Calculated properties

transition-state theory on HSE06-D3(BJ)//r²SCAN+rVV10 run on Cl/Si(100)-(2×1) with Cl-Si-Si-Cl dimers, etch step (*Si)2(*SiCl)SiCl + HCl(g) → (*Si)(*SiCl)SiCl2 + *SiH (HCl breaking the Si-Si back bond; biaxially strained by -2%), A_cell = 1.14 nm² (remark: r2SCAN+rVV10 missed its lab check on barriers; a higher saddle may lie on the way; a lower path may exist) finished: log10 of the rate of crossing the barrier in s⁻¹ (from the gas at 1 Torr, per free site, 25 °C) = -26.0, log10 of the rate of crossing the barrier in s⁻¹ (from the gas at 1 Torr, per free site, 250 °C) = -13.7, log10 of the rate of crossing the barrier in s⁻¹ (from the gas at 1 Torr, per free site, 600 °C) = -7.0, log10 of the rate constant of crossing the barrier in s⁻¹ (from the adsorbed state, 25 °C) = -20.0, log10 of the rate constant of crossing the barrier in s⁻¹ (from the adsorbed state, 250 °C) = -6.9